First-principles data

- BaIr₂ (Fd-3m, no. 227): r2SCAN net magnetization 0.18 μB per atom
- Be₄GaAsTe₄ (Imm2, no. 44): r2SCAN+rVV10 density ρ 5.12 g/cm^3, cohesive energy of the solid 3.61 eV per atom
- HgVO₃ (01-1) (P-1, no. 2): r2SCAN+rVV10 E_vac − E_VBM (semilocal DFT) 7.78 eV, semilocal EA 5.72 eV
- crystal of BP grown at anion share 1 and a temperature of 1100 °C, with beryllium doping of 10^19.3 per cm³: VASP (PBEsol with hybrid band edges) (remark: in holes, at the solubility limit) log10 of the doping limit per cubic centimeter 18.03